Calculated properties

Within DFT (PBEsol), cubic NbCoSi (space group No. 216) (+4.5% uniaxial strain along [111]) is found to have a strain energy per atom of 23.66 meV atom⁻¹ and a uniaxial stress (tension positive) of 11.67 GPa. Within r2SCAN+rVV10, orthorhombic MgScTiCSn (space group No. 47) (+2.25% uniaxial strain along [010], other dimensions held) is found to have a theoretical band gap of 0.00 eV.